monoclinic In3AlSbAs3 (No. 6)
functional: r²SCAN
remark: doubtful: the gap is so narrow that the bands may be inverted
average electron effective mass: 0.03 m0

tetragonal KLi2BiS4 (No. 121)
functional: SevenNet-0 (machine-learned potential)
K0: 24 GPa

rhombohedral BaBiO3 (R-3), +1.6% uniaxial strain along [0001]
functional: HSE06
calculated lowest direct band-gap energy E_dir: 2.077 eV
strain-induced change in total energy: 1.679 meV atom⁻¹
uniaxial stress (tension positive): 2.024 GPa

cubic SiC2N4 (No. 224), P = 4 GPa
functional: r²SCAN+D4
lowest ω_opt(Γ) (< 0 if imaginary): -167.2 cm^-1
ε∞ (isotropic average): 2.486
long-wavelength refractive index n∞ averaged over polarisation directions: 1.577
birefringence (ne − no): 0.000

rhombohedral RhMg (No. 166)
functional: PET-OMAD-S (machine-learned potential)
Voigt-Reuss-Hill Poisson ratio ν_VRH: 0.280
polycrystalline longitudinal elastic wave velocity vl: 5.330 km/s
polycrystalline transverse sound velocity: 2.945 km/s
Debye temperature from elastic constants: 399.5 K

tetragonal Sc2IrSn (No. 123)
functional: SevenNet-0 (machine-learned potential)
volume per atom: 20 Å^3/atom

BaMg2AuZn (I4mm)
functional: PET-MAD-S 1.6 (machine-learned potential)
K0: 40 GPa

SrCu2Sn2 (C2/m)
functional: HSE06
density of states within about 0.2 eV of the Fermi energy: 0.313 states/eV per atom